Calculated properties

HSE06 on r²SCAN geometries run on amorphous indium gallium zinc oxide with an atomic ratio of In:Ga:Zn = 2:1:2, Ga atom (bonded to 4 O at 1.80 to 1.88 Å), defect-free, quenched sample 6 (remark: such values missed their lab check; a learned potential made the glass) finished: C_Q (e²qQ/h) of ⁷¹Ga = -16.7 MHz
DD-r²SCAN + one-dimensional multiphonon theory with HSE06 coupling run on monoclinic HfO2 (space group P21/c), Si on Hf's site next to W on Hf's site, net spin 1 μB at charge +3 and 0 μB at charge +2 (remark: the same atoms are lower as another defect; the host also self-traps holes; from an extrapolated curve; the repulsion is overstated; such values missed their lab check badly, and real capture can be far faster) finished: direct multiphonon-emission cross section for valence-band hole capture at 300 K, q = +2 = 3.1e-21 cm²
r²SCAN+rVV10//rev-vdW-DF2 run on CH3C(CH2)CH3 adsorbate on Al/Cu-terminated η2-CuAl(001) slab (axes b < c < a) (remark: the same calculation in rev-vdW-DF2 missed its lab check on binding energies) finished: adsorption Gibbs free energy ΔG_ads(T, p) at T = 200 °C and p = 10 Pa, harmonic approximation = 0.21 eV, adsorption Gibbs free energy ΔG_ads(T, p) at T = 300 °C and p = 10 Pa, harmonic approximation = 0.49 eV, adsorption Gibbs free energy ΔG_ads(T, p) at T = 400 °C and p = 10 Pa, harmonic approximation = 0.76 eV
HSE06 run on an O vacancy with added N near the interface of amorphous ZrO2 on amorphous Al2O3, 0.1 Å into the amorphous Al2O3 from interface 1 (remark: one site in one model; the defect moves or rebonds away from this site; its depth differs with its charge) finished: net spin moment, q = +4 = 1 μ_B, length of the shortest bond formed by the N atom, with O, charge state +4 = 1.273 Å, intrinsic atomic orbital (IAO) partial charge of N in charge state +4 = 0.13 e, highest Hirshfeld atomic spin density, on N, q = +4 = 0.53 μ_B
rev-vdW-DF2 run on unpassivated (110) face of rutile-structured GeO2, ordered monolayer of the phosphonic acid C12H27O3P (R-PO(OH)2 → RPO3H* + H*, R = dodecyl, H* on a surface anion), 2.8 molecules per nm², 1 per cell (remark: this kind of calculation missed its lab check; sensitive to the slab's thickness; such tilts were far too large) finished: tilt angle of the tails relative to the surface normal = 59 °
r²SCAN run on initially bare W(110), then modified (added O: 7.1 per nm²), recoil ejection of W from the surface, kick along the outward normal to the W atom, which has 10 W-W and 2 W-O bonds to the surface and lies 1.15 Å below the highest atom, 0.85 nm² cell at 0 K (remark: this method missed its lab check on differences between elements' cohesive energies; the free atom's calculated spin isn't the real one's) finished: frozen-geometry removal energy E_rem of neutral W = 11.37 eV
RPBE ΔSCF on r²SCAN+rVV10 geometries run on bare NiSi(010), in the setting Pnma, whose b is the shortest axis, O atom (bonded to C, and to Si of the surface) of intact adsorbed Cr(CO)6, coverage 0.89 per nm² (remark: its lab check passed, but had no case like this; the thin slab distorts; the surface is metastable, as it has a lower form; at best metastable, as a reacted form is lower) finished: binding energy of the O 1s photoemission line (zero at the Fermi level, calibrated using one measured line) = 531.29 eV
HISS run on cubic AsGa, osmium at the gallium position, net spin 1 μB at charge 0 and 2 μB at charge -1 (remark: the spin is unsure; such values missed their lab check) finished: spectral width of the emission at T = 0 K (e⁻ capture, initial q = 0) = 0.12 eV, PL FWHM (0 K, hole capture, initial charge -1) = 0.12 eV